r2SCAN+rVV10 predicts that HfCl4 adsorbed on a full inhibitor layer of 3-hexyne (bound by hexyne → C6H9* + ½ H2; 2.7 per nm²), less one molecule per cell, on pristine Cu(111) (supercell area of 1.48 nm²) has a shortest Cl–Cu distance between the molecule and the surface (Cl in the molecule, Cu in the surface) of 2.39 Å, a shortest Hf–Cu distance between the molecule and the surface (Hf in the molecule, Cu in the surface) of 2.73 Å, a minimum Hf(molecule)–C(inhibitor) distance of 2.26 Å, a Hf height of the precursor above the pristine layer's top heavy atom of -0.9 Å and a net QTAIM (Bader) charge of the adsorbed species of -0.26 e.